Computed values

In$_4$PAs$_2$Sb (space group #160), neutral As vacancy (site 2 of 2), 32-atom supercell, referenced to the pure elements by GGA-PBEsol (remark: doubtful: it includes the strain energy of another functional's geometry) => formation energy 2.47 eV